Calculated properties

RPBE predicts that the Σ3 (112)[1-10] symmetric tilt CSL boundary in CsCl-type RuAl with Ru substituted by Ti (one solute atom per 0.87 nm²) (remark: not checked against measurements) has a solute binding energy at the most stable site relative to a substitutional site in bulk RuAl, negative if bound of -0.76 eV.